Simulation summary

HSE06 predicts that V_O+NH near the interface of amorphous HfO₂ on amorphous In₂O₃ (z = 0.0 Å into amorphous HfO₂, with z = 0 at interface 1) (remark: one site in one model; the passivant doesn't stay bonded at the defect; its depth differs with its charge; this method missed its lab check) has an isotropic N-14 hyperfine coupling constant of the atom with the largest spin density, charge state +4 of 17.3 MHz.
B2GP-PLYP-D3(BJ)//ωB97X-D3(BJ) gives electron-impact cracking of InCl₃(NH₃) gas to InCl₃⁺ + NH₃ + 2e⁻ (remark: not checked against measurements) a thermodynamic threshold energy at 0 K of 12.24 eV.
HSE06 gives an O vacancy near the interface of Al2O3 on 4H-SiC(0001) (4.8 Å into the amorphous Al2O3 from interface 1, the Si face, (0001), of 4H-SiC against Al2O3, at a site bonded to 4 Al) (remark: one site in one model; this method missed its lab check) an isotropic Al-27 hyperfine coupling constant of the atom with the largest spin density, charge state +1 of 235.8 MHz.
HSE06-D3(BJ) on r²SCAN+rVV10 geometries gives one Ne atom on free-standing monolayer h-BN with a ten-atom hole (two fused rings) whose 8 rim atoms each carry one H (the relaxed defect's two sides differ, and one is called the upper) (remark: r2SCAN+rVV10 missed its lab check on the few such cases measured; partly strain, at r2SCAN+rVV10's lattice constant) an energy of the penetration transition state with respect to the free gas of 0.113 eV and a barrier to pass through the sheet from its physisorption well on the upper side of 0.139 eV.
transition-state theory on optB88-vdW//r²SCAN+rVV10 gives (cyclopentadienyl)tris(dimethylamido)hafnium adsorbed on AlN(0001) with 3/4 ML NH₂ and 1/4 ML NH₃ on the top-layer Al atoms (1.00 nm² periodic slab, gas held at 10 Pa) (remark: not checked against measurements; the polar slab has an unscreened field) a log10 of the equilibrium fractional coverage by the intact molecule at 250 °C, ignoring reactions of -6.5.
HSE06-D3(BJ)//r²SCAN+rVV10 with a ωB97M-V cluster correction gives the reaction GeH3* + H* → GeH2* + H2(g) (elimination from an adsorbed fragment; the group's H leaves with the other site's H, and its Ge atom bonds to that site) at the two atoms of one dimer (Si-GeH3 and Si-H) on otherwise H-passivated Si(001)-2×1 surface (2.36 nm² simulation cell) (remark: not checked against measurements) an overall reaction energy, products separated of 1.45 eV, a reaction energy ΔE before by-product desorption, products adsorbed of 1.37 eV and an energy cost of desorbing the gaseous product from the surface of 0.08 eV.
r²SCAN on r²SCAN+rVV10 geometries gives one Kr atom in amorphous SiO2 of ordinary density, built by bond switching (at one cell's bottleneck, in a ring of 10 Si and 10 O atoms, centred 2.59 Å from the nearest atom of the undisturbed glass, closest contact Kr to O 2.85 Å) (remark: the same calculation in r2SCAN+rVV10 missed its lab check on average over such films; the glass is a bond-switching model) a permeation energy barrier ΔE_perm (top of the easiest pathway through the glass, with the free gas as zero) of 0.95 eV and a diffusion barrier (highest point on the lowest-barrier path through the glass, relative to the lowest-energy site) of 0.99 eV.
r2SCAN predicts that an O atom (neighbours Zn at 2.04 Å (which has 4 O), In at 2.11 Å (5 O), In at 2.15 Å (6 O), In at 2.20 Å (5 O)) in amorphous InGaZnO₄ with a low mass density of 4.75 g cm⁻³ (undefected host, quenched structure no. 5) (remark: not checked against measurements; a learned potential made the glass) has an initial-state O 1s core-level shift (CLS) from the mean O binding energy in the defect-free film of 0.00 eV.
harmonic transition-state theory on optB88-vdW//rev-vdW-DF2 gives the surface reaction CHCCHCCHCHO_ads → CHCCHCCHCO_ads + H_ads on single-crystal Ru(0001) (remark: the same calculation in rev-vdW-DF2 missed its lab check on barriers) a log10(k_f/s⁻¹) at 200 °C of 12.8, a log10(k_f/s⁻¹) at 300 °C of 12.9, a log10(k_f/s⁻¹) at 400 °C of 12.9, a 300 °C reverse rate constant per site at unit coverages, log10(k/s⁻¹) of 8.4 and a log10 of the reactive sticking probability at 300 °C of 0.0.
PBEsol gives antipolar orthorhombic HfO₂ (space group Pbca) in which zirconium substitutes for 75% of the cations by filling consecutive cation layers one at a time (layers normal to b of the polar phase) (fully relaxed Zr₂₄Hf₈O₆₄ supercell) a smallest of the three pseudocubic lattice parameters of 5.014 angstrom, an intermediate axis length of the pseudocubic unit cell of 5.065 angstrom and a longest pseudocubic lattice parameter of 5.240 angstrom.
r²SCAN + Landauer transport gives the (202̄1)[12̄10] symmetric tilt grain boundary of hcp Zr (remark: this method missed its lab check) a specific resistance of 1.82 fΩ m², a mean electron reflectivity of 47.0 % and a ballistic Landauer conductance per unit area of 0.2588 ×10¹⁵ S/m².
ωB97M-V//ωB97X-D3(BJ) predicts that the gas-phase dissociation MgH(NEtMe)⁻ → MgH + NEtMe⁻ (remark: not checked against measurements) has a ΔE_diss(0 K) of 2.50 eV.
B2GP-PLYP-D3(BJ)//ωB97X-D3(BJ) predicts that the gas-phase dissociative ionization e⁻ + Ge(NCO)4 → Ge(NCO)3⁺ + NCO + 2 e⁻ (remark: not checked against measurements) has a thermodynamic threshold energy at 0 K of 12.32 eV.
ωB97M-V//r²SCAN+rVV10 gives the reaction In(HCOO)2* + HCOOH(g) → In(HCOO)3* + H* (on O) at a top In atom (originally bonded to 5 O) on clean bixbyite In₂O₃(111) (in-plane supercell area: 1.78 nm2) (remark: not checked against measurements; a state may be metastable; the last uptake includes an O atom's return to its site) a ΔE of ligand uptake of -1.00 eV.
r2SCAN gives an O atom (neighbours Ga at 1.88 Å (which has 5 O), In at 2.09 Å (4 O), In at 2.11 Å (6 O); 3.06 Å from the defect) at an O vacancy (charge +1; the missing O was bonded to 3 In and 1 Zn; nearest metals In at 2.2 Å, In at 2.3 Å, Zn at 2.6 Å, In at 2.6 Å and Ga at 3.3 Å) in amorphous phase of In-Ga-Zn-O with 4:1:1 cation stoichiometry (remark: a learned potential made the glass; it may ionize in a larger cell; this form is never the stable one in HSE06) a s-orbital spin population in the atom's PAW sphere of 0.005 electrons and a p component of the local spin magnetization in the PAW sphere of 0.034 electrons.
r²SCAN-D4//ωB97X-D3(BJ) gives the dissociation of HfClBr₃ into HfBr₃ and Cl in the gas phase (remark: not checked against measurements) a 0 K bond dissociation energy of 5.24 eV.
HSE06 on r²SCAN+rVV10 geometries predicts that cerium-doped Hf₀.₅Zr₀.₅O₂, antipolar orthorhombic phase (Pbca), dopant concentration 9.38% of cation sites (fully relaxed Zr₁₅Hf₁₄Ce₃O₆₄ supercell, one special quasi-random structure) (remark: not checked against measurements) has a calculated VBM–CBM gap (counting any defect levels) of 4.06 eV.
HSE06 on r²SCAN geometries gives an O atom (bonded to 1 In and 3 Zn; 3.97 Å from the defect) at an O vacancy holding one H (charge +1; as H on metal; the missing O was bonded to 2 In and 2 Zn; nearest metals In at 1.9 Å, Zn at 1.9 Å, In at 2.4 Å, Zn at 2.4 Å and Zn at 3.7 Å) in amorphous phase of In-Ga-Zn-O with 2:1:3 cation stoichiometry (remark: such values missed their lab check; a learned potential made the glass) a C_Q (e²qQ/h) of ¹⁷O of -1.67 MHz.
r²SCAN ΔSCF on HSE06 geometries gives an N atom (bonded to 1 Si at 1.89 Å and 3 Ga at 1.93 to 2.01 Å; 0.8 Å into the GaN from the interface at the N face (000-1) of GaN) in a stack of (0001) GaN capped with Al₂SiO₅ (remark: atoms' shifts narrowly missed their lab check; one small model of the interface) a N 1s binding energy shift relative to the average inside the GaN layer of 0.26 eV.
ωB97M-V/SMD//B3LYP-D4 gives the aqueous reaction CH3C(O)OOH + H13FSi9 (SMILES F[Si]12[SiH2][SiH]3[SiH2][SiH]([SiH2][SiH]1[SiH2]3)[SiH2]2) → CH3COOH + H13FOSi9 (SMILES F[Si]12O[SiH2][SiH]3[SiH2][SiH]([SiH2][SiH]1[SiH2]3)[SiH2]2) (pure water as a continuum only, non-dissociated solutes at 1 mol/L) (remark: checked against only a few measurements) a reaction free energy at 25 °C of -511.3 kJ mol⁻¹ and a reaction energy (electronic, no ZPE or thermal corrections) of -519.3 kJ mol⁻¹.
ωB97M-V/SMD//B3LYP-D4 with 12 explicit outer waters and a learned potential's vibrations gives the aqueous conversion of [LaF4(H2O)3]⁻ (capped octahedral, singlet) to [LaF4(H2O)3]⁻ (pentagonal bipyramidal, singlet) (remark: not checked against measurements; unsure by about 10 kJ/mol) a standard Gibbs energy change at 25 °C of 16.0 kJ mol⁻¹.
r²SCAN-D4//ωB97X-D3(BJ) predicts that gaseous iPr (name: isopropyl radical) has an adiabatic ionization energy of 7.42 eV.
r²SCAN-D4//ωB97X-D3(BJ) gives the dissociative attachment process e + HfH₃Cl → Cl + HfH₃⁻ in the gas phase (remark: not checked against measurements; a ground state's spin is unsure) a thermodynamic threshold energy at 0 K of 5.00 eV.
ωB97M-V/SMD//B3LYP-D4 predicts that the aqueous cleavage of the Si-O bond of Si(OH)2-O in the ring Si(OH)2O(SiH2O)4 (a cluster model of SiO2) by water (helped by H3PO4) (associative attack at 1 molar etchant, with 3 more water molecules included explicitly) (remark: this method missed its lab check; in ωB97M-V/SMD it lies below a neighboring minimum, so is no barrier from that side) has a TS2 free energy referenced to the free reactants (H-transfer step, T = 25 °C) of 86.1 kJ mol⁻¹.